compound & symmetry & case & theory & remark & result & measured \\
\hline
cubic O$_3$Y$_2$ & Ia-3 & Zn dopant on an Y site (Zn$_{Y}$), 24d site, 6-fold O coordination, mean distance 2.28 Å & DD-RSH-CAM & a charge may not be stable; the host's gap may be too wide; this method missed its lab check & ε(0/−1) − E$_v$ 2.39 eV; E$_c$ − ε(0/−1) 4.69 eV & - \\
B4 OZn & - & Ag dopant on a Zn site (Ag$_{Zn}$) & DD-RSH-CAM & less sure for a partly filled d or f shell; the host's gap may be too wide; this method missed its lab check & ε(+1/0) − E$_v$ 1.24 eV; E$_c$ − ε(+1/0) 2.70 eV; ε(0/−1) − E$_v$ 2.01 eV; E$_c$ − ε(0/−1) 1.93 eV & OZn (P63mc): defect level above the valence band = 0.2 eV (for Ag, acceptor, photoluminescence), defect level below the conduction band = 0.23 eV (for Ag, acceptor) \\